Simulation summary

Q: What does r2SCAN meta-GGA give for kesterite-type ZnAg2GeSe4 (remark: without LO-TO splitting)?
A: The highest optical phonon frequency at Γ is 260 cm^-1.

Q: What does r2SCAN meta-GGA give for Ca2MgSi2O7 (P-421m) (remark: has imaginary modes)?
A: The minimum phonon frequency (negative if imaginary) is -26 cm^-1, the max. phonon frequency is 1095 cm^-1 and the maximum ωLO(Γ) is 1095 cm^-1.

Q: What does r2SCAN meta-GGA give for AuLaOS (No. 67)?
A: The constant-volume specific heat (Cv, 298 K) is 0.235 kJ/(kg K).

Q: What does r2SCAN meta-GGA give for pyrite-type ZnSe2 (No. 205)?
A: The centre of the most intense infrared absorption band is 123 cm^-1, the intensity of the strongest IR band is 450 km/mol, the combined IR intensity of all vibrational modes is 594 km/mol and the highest infrared-active longitudinal optical mode frequency is 183 cm^-1.